Calculated properties

At the r2SCAN level, an O atom (bonded to 2 Ga and 1 Zn; 3.37 Å from the defect) at interstitial H (charge -1; as a hydroxyl; nearest metals Ga at 2.5 Å, Zn at 2.6 Å, Ga at 2.7 Å, Zn at 2.7 Å and Zn at 2.9 Å) in amorphous Ga-Zn-O with Ga:Zn = 2:1 (remark: not checked against measurements; a learned potential made the glass; metals trap two of the electrons; includes a lasting rearrangement of the glass; without the cell's charged background, about 0.2 eV higher per unit of positive charge; with the core hole its sign may differ) shows an initial-state O 1s binding-energy shift (relative to its element's mean in the defect-free film) of -0.53 eV and an initial-state O 1s binding-energy shift (relative to the same atom without the defect) of -0.35 eV. According to r2SCAN, an O atom (bonded to 2 Ga and 1 Zn; 3.02 Å from the defect) at an O vacancy holding two H (charge 0; as two H on metals; the missing O was bonded to 2 Ga and 1 Zn; nearest metals Ga at 1.7 Å, Ga at 2.0 Å, Zn at 2.4 Å, Zn at 3.0 Å and Zn at 3.3 Å) in amorphous Ga-Zn-O with Ga:Zn = 1:1 (remark: such values missed their lab check; a learned potential made the glass; the sign means little, as η is near 1) has a quadrupole coupling C_Q of ¹⁷O of -3.25 MHz and a field-gradient asymmetry η of 0.93. According to ωB97M-V//ωB97X-D3(BJ), the product complex of the gas-phase protolysis Pt(CH3)3Cp + CH3OH → Pt(CH3O)(CH3)3 + CpH (2S+1 = 1) (remark: not checked against measurements) has an enthalpy at 298 K relative to the separated reactants of 70.1 kJ/mol. According to LAK ΔSCF on r²SCAN geometries, a Ga atom (neighbours O at 1.87, 1.96, 1.97, 1.98 and 2.05 Å; nearest metal In at 3.04 Å; 3.98 Å from the defect) at an O vacancy (charge +2; the missing O was bonded to 4 In; nearest metals In at 2.0 Å, In at 2.3 Å, In at 2.3 Å, In at 2.4 Å and Ga at 3.8 Å) in amorphous InGaZnO_x (In/Ga/Zn molar ratio 2/3/1) (remark: not checked against measurements; a learned potential made the glass; includes a lasting rearrangement of the glass; without the cell's charged background, about 0.2 eV higher per unit of positive charge) has a core-level Ga 2p binding-energy shift (relative to its element's mean in the defect-free film) of 0.41 eV. According to HSE06, a fluorine–oxygen defect pair (F_i–O_i) in zinc-blende Si0.5Ge0.5 (an ordered alloy, charge 0, spin 1/2, about Cs symmetry, nucleus: Si with 4 Ge at 2.39 to 2.40 Å, 5.95 Å from the atom with the most spin) (remark: this charge is never the stable one; sensitive to the k-mesh; the isotropic part lacks core polarization) has a principal ²⁹Si hyperfine value (smallest in size) of -15.2 MHz, a principal ²⁹Si hyperfine value (middle in size) of -16.0 MHz and a principal ²⁹Si hyperfine value (largest in size) of -23.4 MHz. According to DD-PBE0 on HSE06 geometries, a gallium–yttrium defect pair (Ga_Al–Y_Al) in sapphire (Al2O3) (charge -1, spin 1/2, about C1 symmetry, nucleus: Y with 6 O at 2.03 to 2.34 Å, part of the defect, 2.75 Å from the atom with the most spin) (remark: this charge is never the stable one; the isotropic part lacks core polarization) has an isotropic ⁸⁹Y hyperfine coupling a of -19.1 MHz and an axial ⁸⁹Y hyperfine coupling b (A∥ = a + 2b) of -2.04 MHz. At the rev-vdW-DF2 level, the Si-terminated ZrSi2(021) slab with Ta substituted at one Si site 5.3 Å below the surface (lattice parameters c < a < b, Ta relaxed off-site) (remark: this method missed its lab check on pure metals) shows a substitution energy (Ta taken from solid Ta, Si returned to solid Si) of 2.82 eV. At the RPBE//rev-vdW-DF2 level, the reaction WCl5(g) + 5/2 HCOOH(g) → W(s) + 5/2 CO2(g) + 5 HCl(g) (remark: this method missed its lab check, putting depositions too far uphill) shows an electronic reaction energy of 0.24 eV, a reaction free energy with each gas at 1 bar (200 °C) of -2.54 eV, a reaction free energy with each gas at 1 bar (300 °C) of -3.03 eV and a reaction free energy with each gas at 1 bar (400 °C) of -3.51 eV. At the DD-r²SCAN level, a fluorine-on-oxygen substitution (F_O) in rutile TiO2 (P42/mnm, No. 136) (total magnetic moment 0 μB for q = +1 and 1 μB for q = 0) (remark: depends on the cell's size) shows a mass-weighted displacement ΔQ between the charge states (+1/0) of 2.29 amu^½ Å and a largest displacement of an atom between the charge states (+1/0) of 0.13 Å. At the HSE06 level, an iron-on-aluminum substitution (Fe_Al) in ordered In0.25Al0.75P (P-43m, No. 215) (ordered alloy, chemical potentials referenced to the elemental phases) (remark: a hybrid suits this metal reservoir poorly; not checked against measurements) shows a formation energy with Fermi level in mid gap of 1.49 eV, a most stable charge with Fermi level in mid gap of -1 e, a formation energy with Fermi level at valence band top (charge 0) of 1.74 eV and a formation energy with Fermi level at valence band top (charge -1) of 2.69 eV. According to DLPNO-CCSD(T)/CBS//B3LYP-D4 plus ωB97M-V/SMD solvation, the reaction Si(NH2)(NHSiH3)3 + H3PO4 → NH3 + Si(NHSiH3)3(OP(O)(OH)2) in water (in pure water, 1 M undissociated molecules, continuum solvation only) (remark: checked against only a few measurements) has a Gibbs energy of reaction at 25 °C of -49.1 kJ/mol. At the HISS level, a C vacancy near the interface of SiO2 on 4H-SiC(11-20) (5.3 Å into the 4H-SiC from interface 1, at a site bonded to 4 Si, Fermi level at the VBM of 4H-SiC, against graphite) (remark: one site in one model; not checked against measurements) shows a formation energy (charge +2) of 1.40 eV, a formation energy (charge +1) of 3.28 eV, a formation energy (charge 0) of 5.24 eV, a formation energy (charge -1) of 8.48 eV and a formation energy (charge -2) of 11.59 eV. At the LAK with a full core hole on r²SCAN geometries level, the O atom (of those within 4 Å) whose 1s level changes most at an O vacancy (charge 0) in amorphous InGaZnO_x (In/Ga/Zn molar ratio 2/1/3) (remark: such values missed their lab check; a learned potential made the glass; some sites may ionize in a larger cell; some sites include a lasting rearrangement of the glass) shows an onset of the O K-edge absorption (where the cross-section reaches 0.25 Mb, with 1 eV broadening, calibrated to ZnO's measured peak, mean over the 5 sites where it's bonded to 1 In, 1 Ga and 2 Zn) of 531.91 eV, a centroid of the O K-edge absorption (over 528 to 548 eV, with 1 eV broadening, calibrated to ZnO's measured peak, mean over 27 sites) of 538.43 eV, a centroid of the O K-edge absorption (over 528 to 548 eV, with 1 eV broadening, calibrated to ZnO's measured peak, lowest of 27 sites) of 538.13 eV, a centroid of the O K-edge absorption (over 528 to 548 eV, with 1 eV broadening, calibrated to ZnO's measured peak, highest of 27 sites) of 539.06 eV, a scatter (1σ) of the centroid of the O K-edge absorption (over 27 sites) of 0.21 eV and a centroid of the O K-edge absorption (over 528 to 548 eV, with 1 eV broadening, calibrated to ZnO's measured peak, mean over the 3 sites where it's bonded to 2 In and 1 Ga) of 538.34 eV. According to PBEsol on r²SCAN geometries, a bismuth-on-boron substitution (Bi_B) in HfB2 (P6/mmm, No. 191) (chemical potentials bounded by the elemental phases or spontaneous vacancy formation, competing compounds not considered) (remark: not checked against measurements; may not be converged with the cell's size) has a solution energy (Hf-rich, Bi from bulk Bi) of 9.74 eV and a solution energy (B-rich, Bi from bulk Bi) of 11.36 eV. According to rev-vdW-DF2, an ordered monolayer of the sulfonic acid C8H18O3S (R-SO3H → RSO3* + H*, R = octyl, H* on a surface anion) on bare tetragonal SrTiO3(001), SrO-ended (grafting density 2.2 molecules/nm², 2 per simulation cell) has a number of gauche bonds in the tails of 0 per cell, a mean number of bonds to the surface of 3 per molecule and a mean bond length from the molecule's O to the surface's Sr of 2.66 Å. According to r²SCAN+rVV10, a top La atom (originally bonded to 6 O) carrying 2 acnac (the surface has 2 H on its O atoms; acnac = 4-iminopent-2-en-2-olate) on bare hexagonal La2O3(0001) (1.20 nm² cell) (remark: crowded by its periodic images) has a Bader charge of the La atom of 2.16 e, a total Bader charge of the ligands of -1.63 e, an outward displacement of the La atom of 0.23 Å, a length of the La atom's shortest bond to the surface of 2.38 Å and a number of the La atom's remaining bonds to the surface of 5. According to r²SCAN-D4//ωB97X-D3(BJ), the gas-phase dissociation CoCp(CO)(NCMe) → CoCp(NCMe) + CO (NCMe: acetonitrile) (remark: not checked against measurements; the double hybrid and the other functionals disagree; a ground state's spin is unsure) has a bond dissociation energy at 0 K of 1.52 eV. According to binary-encounter-Bethe (BEB) theory on G0W0 levels//ωB97X-D3(BJ), gaseous InF3(py) (name: trifluoro(pyridine)indium) (remark: not checked against measurements) has a total electron-impact ionization cross section at 12 eV of 0.0931 Å², a total electron-impact ionization cross section at 15 eV of 1.29 Å², a total electron-impact ionization cross section at 20 eV of 4.77 Å², a total electron-impact ionization cross section at 30 eV of 10.7 Å², a total electron-impact ionization cross section at 50 eV of 16.9 Å² and a total electron-impact ionization cross section at 70 eV of 19.0 Å². At the HSE06 on r²SCAN geometries level, an O atom (bonded to 2 Ga; to 3 Ga without the defect; 2.40 Å from the defect) at an O vacancy holding one H (charge -1; as H on metal; the missing O was bonded to 3 Ga; nearest metals Ga at 1.8 Å, Ga at 1.8 Å, Ga at 2.5 Å, Ga at 3.4 Å and Ga at 3.7 Å) in amorphous Ga-Zn oxide (Ga:Zn = 5:1) (remark: such values missed their lab check; a learned potential made the glass; metals trap two of the electrons) shows a quadrupole coupling C_Q of ¹⁷O of -5.70 MHz. At the transition-state theory with Eckart tunneling on r²SCAN-D4//ωB97X-D3(BJ) level, the protonolysis channel of the gas-phase ZrCl4 + (CH3)2NNH2 reaction leading to Zr(CH3N(CH3)NH)Cl3 + HCl (remark: the same calculation in ωB97M-V missed its lab check on rates) shows a log10 of the rate constant in cm³ molecule⁻¹ s⁻¹ (100 °C, high-pressure limit) of -16.2, a log10 of the rate constant in cm³ molecule⁻¹ s⁻¹ (200 °C, high-pressure limit) of -15.9, a log10 of the rate constant in cm³ molecule⁻¹ s⁻¹ (300 °C, high-pressure limit) of -15.6 and a log10 of the rate constant in cm³ molecule⁻¹ s⁻¹ (400 °C, high-pressure limit) of -15.5. At the PBEsol ΔSCF on r²SCAN+rVV10 geometries level, a surface Pt atom (bonded to 9 Pt, and to As of the adsorbate; 0.1 Å above the adsorbate-free surface's top heavy atom; one of 2 alike) beside reacted AsH3 (split into As (on Pt) and 3 × H (on Pt)) on bare (111)-oriented platinum surface (θ = 0.94 nm⁻²) (remark: its lab check passed, but had no case like this; other products may be lower) shows a core-level Pt 4f7/2 binding energy (from the Fermi level, calibrated to one measured line) of 71.31 eV and a core-level Pt 4f7/2 binding-energy shift (relative to the substrate's own line) of 0.25 eV. At the transition-state theory with Eckart tunneling on ωB97M-V//ωB97X-D3(BJ) level, the homogeneous gas-phase protolytic reaction between AlCl3 and PH3 producing Al(PH2)Cl2 and HCl (remark: this method missed its lab check on rates) shows a log10 of the rate constant in cm³ molecule⁻¹ s⁻¹ (100 °C, high-pressure limit) of -26.8, a log10 of the rate constant in cm³ molecule⁻¹ s⁻¹ (200 °C, high-pressure limit) of -23.9, a log10 of the rate constant in cm³ molecule⁻¹ s⁻¹ (300 °C, high-pressure limit) of -21.9 and a log10 of the rate constant in cm³ molecule⁻¹ s⁻¹ (400 °C, high-pressure limit) of -20.5. At the RPBE level, Mo on W's site next to interstitial H in 2H-WSe2 (P63/mmc) (2H polytype, at the measured lattice, charge 0, C2v symmetry, local vibrational mode: the 2nd highest of 3) shows a harmonic wavenumber (72-site cell, one k-point) of 1002 cm-1. At the r²SCAN+rVV10 on rescaled rev-vdW-DF2 geometries level, migration of atomic nitrogen out toward the stepped (10-15) face of ruthenium (5 N* per cell, areal density 4.9 nm⁻², weakest-binding N emerging from its minimum-energy site ≤ 2.15 Å deep to its minimum-energy surface site, other N* staying adsorbed) (remark: not checked against measurements; a lower route may have been missed) shows an overall barrier (without zero-point energy) of 0.45 eV. At the PBEsol on HSE06 geometries level, interstitial Ti in zinc-blende GaAs (F-43m) (charge +1, spin 3/2, about Td symmetry, nucleus: Ga with 4 As at 2.45 to 2.46 Å, 8.39 Å from the atom with the most spin, mean of 24 alike) (remark: the isotropic part lacks core polarization) shows an isotropic ⁶⁹Ga hyperfine coupling a of 3.63 MHz and an axial ⁶⁹Ga hyperfine coupling b (A∥ = a + 2b) of 0.13 MHz. According to PBEsol, a rutile TiO2 supercell (16 formula units) with 1 In and 1 V substituting for Ti atoms (most stable configuration found, cell and ions fully relaxed, Cm symmetry, ideal rutile axes (a ≤ b)) (remark: not checked against measurements; undoped rutile TiO2 comes out much too soft; includes local shifts around the defects) has a mean polar displacement of Ti along a of 0.008 Å, a mean polar displacement of Ti along b of 0.008 Å and a mean polar displacement of Ti along c of 0.077 Å. According to r2SCAN, an In atom (with a share of the trapped electrons; neighbours O at 2.16, 2.23, 2.24, 2.25 and 2.52 Å; nearest metal Zn at 2.75 Å; 2.0 Å from the defect) at an O vacancy (charge 0; the missing O was bonded to 3 In and 1 Zn; nearest metals Zn at 1.7 Å, In at 2.0 Å, In at 2.2 Å, In at 2.8 Å and Zn at 3.0 Å) in amorphous InGaZnO_x (In/Ga/Zn molar ratio 5/1/3) (remark: not checked against measurements; a learned potential made the glass; it may ionize in a larger cell; with the core hole its sign may differ) has an initial-state In 1s binding-energy shift (relative to its element's mean in the defect-free film) of 0.11 eV and an initial-state In 1s binding-energy shift (relative to the same atom without the defect) of 0.12 eV. According to HISS, the •Si≡Si_2O defect in the near-interface region of HfO2/SiO2 on (001)-oriented Si (structural model 2) (0.5 Å into the Si from interface 1, the upper (001) face of Si against SiO2, total charge 0, reaction: Si• + NH3 → Si-NH2 + H) (remark: one path at one site in one model; the bonds that change differ from those named; the released atom ends up bonded, not free; not checked against measurements) has a reverse barrier of 1.71 eV. At the B3LYP-D4/C-PCM with no outer waters level, [TeO(C2O4)(OH)4]2− in water (octahedral, singlet, ligand bound by 1 carboxyl O; ligand, in any protonation state: oxalate) shows a O-H bond length of the most positive H of 0.974 Å, a zero-point energy of 215.5 kJ/mol and a coordination number of Te of 6. According to r2SCAN, an In atom (bonded to 6 O at 2.10 to 2.33 Å) in amorphous InGaZnO_x (In/Ga/Zn molar ratio 2/1/2) (no defects, quench #6) (remark: such values missed their lab check, which had only other elements; a learned potential made the glass) has a quadrupole coupling C_Q of ¹¹⁵In of 216 MHz and a field-gradient asymmetry η of 0.15. At the r2SCAN level, a hafnium-on-magnesium substitution (Hf_Mg) in MgO (Fm-3m, No. 225) (total magnetic moment 0 μB for q = +2 and 1 μB for q = +1) shows a mass-weighted displacement ΔQ between the charge states (+2/+1) of 1.12 amu^½ Å and a largest displacement of an atom between the charge states (+2/+1) of 0.11 Å. According to HSE06 ΔSCF on r²SCAN+rVV10 geometries, a Cl atom (bonded to Ta; Cl-Ta 2.31 Å; one of 2 alike) of intact adsorbed TaCl5 on bare monoclinic ZrO2(-111) (coverage 0.75 per nm²) (remark: not checked against measurements) has a core-level Cl 2p3/2 binding-energy shift (relative to Cl bonded to Ta in gaseous TaCl5, a mean over 5 such atoms) of -1.88 eV.